At the r²SCAN level, Ca2InTaO6 in P21/c shows a bulk modulus of 165 GPa.
At the r2SCAN with the coupling to phonons level, SrMg2Zn3 in P6/mmm, No. 191 (spin-orbit: if heavy) shows a Sommerfeld coefficient γ in r2SCAN, with any correction for spin-orbit coupling of 9.70 mJ/(mol K²).
At the r2SCANh level, Ag2InBSe4 in I-4, No. 82 shows an electronic permittivity of 7.44, a lowest optical vibration at Γ of 21 cm⁻¹ and a highest vibration at Γ, with the longitudinal shift of 558 cm⁻¹.
According to r2SCAN+rVV10, ScInS3 in Cmc21, No. 36 has a volume of 22.4 Å³/atom.
According to strained cells' stresses (r2SCAN+U), SrCu2O2 in I41/amd, No. 141 has a longitudinal modulus, as AMSET was given it of 124 GPa.
At the r2SCAN+rVV10 level, ScSCl in Pmmn, No. 59 shows a magnetic moment of 0.00 μB/atom.
According to r²SCAN, hexagonal hafnium diboride has a shear modulus of 253 GPa and a Young's modulus of 572 GPa. When it is measured, the shear modulus is 223 GPa (ceramic) and the Young's modulus is 500 GPa (AlB2 type).
At the Boltzmann equation in the hybrid HSE06 level, La2PbO in R-3m, No. 166 (temperature: 300) (remark: without scattering by electrons; metallic, and in good metals electrons carry most of the heat; the lattice part leaves out scattering by electrons, so may be too high) shows a mean lattice thermal conductivity in HSE06 at 300 K of 2.59 W/(m K), a lattice thermal conductivity in its worst direction at 300 K by the Boltzmann equation in HSE06 of 2.58 W/(m K) and a ratio of the best direction's lattice thermal conductivity to the worst's at 300 K by the Boltzmann equation in HSE06 of 1.01.
According to HSE06+D3, TaI2Br2 in Immm, No. 71 has a formation energy of -0.76 eV/atom.
According to PBEsol with the coupling to phonons, ZrNbC2 in R-3m, No. 166 has a Sommerfeld coefficient γ of 4.49 mJ/(mol K²).
At the r²SCAN level, otavite (cadmium(II) carbonate) shows an electronic permittivity of 3.13, a lowest optical vibration at Γ of 91 cm⁻¹, a highest vibration at Γ, with the longitudinal shift of 1546 cm⁻¹ and a mean frequency of the polar vibrations of 121 cm⁻¹.
At the Boltzmann equation in r2SCAN, with Pb's mass set to 53 level, strontium orthoplumbate (Sr2PbO4) in Pbam, No. 55 (temperature: 300, mass of: Pb, mass: 53.0) shows a share of the lattice thermal conductivity that is tunnelling between modes at 300 K by the Boltzmann equation in r2SCAN, with one element's mass changed of 4.50 %, a share of the heat-carrying phonons' scattering that is by four-phonon collisions at 300 K by the Boltzmann equation in r2SCAN, with one element's mass changed of 5.6 %, a free path beyond which half of the heat is carried at 300 K by the Boltzmann equation in r2SCAN, with one element's mass changed of 47.7 nm, a lattice thermal conductivity along a at 300 K by the Boltzmann equation in r2SCAN, with one element's mass changed of 6.10 W/(m K), a lattice thermal conductivity along b at 300 K by the Boltzmann equation in r2SCAN, with one element's mass changed of 6.08 W/(m K) and a lattice thermal conductivity along c at 300 K by the Boltzmann equation in r2SCAN, with one element's mass changed of 9.36 W/(m K).
According to BSE on r2SCAN, RbH2I3O9 in P1, No. 1 has a linear dichroism of the O K edge of 9.12 Mb and a depth of the O K edge's first peak under the conduction band by the Bethe-Salpeter equation of 2.4 eV.
According to r²SCAN, CsBa2Bi2O7 in I4/mmm has a volume of 17.5 Å³/atom.
At the r²SCAN level, B1 terbium monotelluride shows a bulk modulus of 69 GPa.
According to r2SCAN+rVV10, Cd2GeSiAs4 in I-4, No. 82 has a lattice thermal conductivity along a at 300 K by the Boltzmann equation in r2SCAN of 7.11 W/(m K), a lattice thermal conductivity along b at 300 K by the Boltzmann equation in r2SCAN of 7.11 W/(m K), a lattice thermal conductivity along c at 300 K by the Boltzmann equation in r2SCAN of 6.37 W/(m K), a free path beyond which half of the heat is carried at 300 K by the Boltzmann equation in r2SCAN of 210.9 nm, a mean lattice thermal conductivity with one isotope of each element at 300 K by the Boltzmann equation in r2SCAN of 6.95 W/(m K) and a share of the heat-carrying phonons' scattering that is by four-phonon collisions at 300 K by the Boltzmann equation in r2SCAN of 15.0 %.
At the r²SCAN level, GdPd2Si in Pnma, No. 62 (remark: the magnetic order is undecided) shows a magnetic moment of 1.81 μB/atom.
At the r²SCAN level, Ca3AuN in Pm-3m shows a bulk modulus of 60 GPa.
According to TASK, Li4WO5 in I4, No. 79 has a calculated excess of the least direct gap over the band gap in TASK of 0.07 eV.
At the r²SCAN level, CoGa4Al in I4/mcm, No. 140 shows a spin polarisation of the current, negative for the minority spin of 0.00 %, a lowest plasma frequency of any direction of 2.79 eV, a highest plasma frequency of any direction of 3.22 eV, a resistivity times mean free path of 22.3 10⁻¹⁶ Ω m², a resistivity times mean free path, along the best axis of 18.6 10⁻¹⁶ Ω m² and a resistivity times mean free path, along the worst axis of 24.8 10⁻¹⁶ Ω m².
At the r2SCAN+DMFT at 600 K with no U on the anions level, CaV2O5 in Pmmn shows a photon energy at which an insulator's absorption reaches 5 per μm by DMFT of 1.5 eV, a solar absorptance of a 200 nm film by DMFT of 46.7 %, an absorption coefficient at 633 nm by DMFT of 4.3 per μm and a reflectance at 633 nm by DMFT of 13 %.
According to G₀W₀@r2SCAN (with r2SCAN's spin-orbit coupling added), fergusonite LuNbO4 in C2/c has a calculated least direct gap by G0W0 with spin-orbit coupling of 5.78 eV and a calculated excess of the least direct gap over the band gap by G0W0 with spin-orbit coupling of 0.09 eV.
According to r2SCAN+rVV10, Cd3ZnSe4 in P-43m, No. 215 has a largest acousto-optic figure of merit for longitudinal sound of 13.16 10⁻¹⁵ s³/kg, a largest Brillouin figure n⁷p²/ρv of 9.0 10⁻⁹ m² s/kg, a change of the mean refractive index with pressure of -5.82 10⁻³ per GPa and a largest stress-optic coefficient of 30.67 per TPa.
According to Boltzmann equation in r2SCAN, with Sb's mass set to 45, Mg2ScSbO6 in R3 (temperature: 300, mass of: Sb, mass: 45.0) has a mean lattice thermal conductivity at 300 K by the Boltzmann equation in r2SCAN, with one element's mass changed of 13.14 W/(m K), a lattice thermal conductivity in its best direction at 300 K by the Boltzmann equation in r2SCAN, with one element's mass changed of 13.23 W/(m K), a lattice thermal conductivity in its worst direction at 300 K by the Boltzmann equation in r2SCAN, with one element's mass changed of 12.96 W/(m K), a ratio of the best direction's lattice thermal conductivity to the worst's at 300 K by the Boltzmann equation in r2SCAN, with one element's mass changed of 1.02, a mean lattice thermal conductivity with one isotope of each element at 300 K by the Boltzmann equation in r2SCAN, with one element's mass changed of 13.26 W/(m K) and a mean width of the phonons, as a share of their frequency, at 300 K by the Boltzmann equation in r2SCAN, with one element's mass changed of 1.05 %.